{"compound": "(0001) hexagonal SrNi2Ge surface", "space_group": "P6_3/mmc", "system": "no spin", "method": "r²SCAN", "surface energy per unit area [J m⁻²]": 1.04}
{"compound": "(001) monoclinic Ba3HfTa4O15 surface", "space_group": "Pc", "method": "r²SCAN", "surface energy per unit area [J m⁻²]": 1.06}
{"compound": "(110) chalcopyrite In0.5Ga0.5P surface", "method": "r2SCAN+rVV10", "surface energy per unit area [J m⁻²]": 0.93}
{"compound": "(100) tetragonal MgCdSi2P4 surface", "space_group": "I-4", "method": "r²SCAN", "surface energy per unit area [J m⁻²]": 1.19}